Simulation summary

HSE06 predicts that an N vacancy in the near-interface region of Si3N4 on polar-face Al0.25Ga0.75N (5.0 Å inside a-Si3N4, from interface 1, the metal face (0001) of Al0.25Ga0.75N against Si3N4, at a 3-fold Si-coordinated site) (remark: one site in one model) has a total spin moment in charge state +1 of 0.00 Bohr magnetons and a shortest Si-Si distance across the vacancy in charge state +1 of 2.26 Å.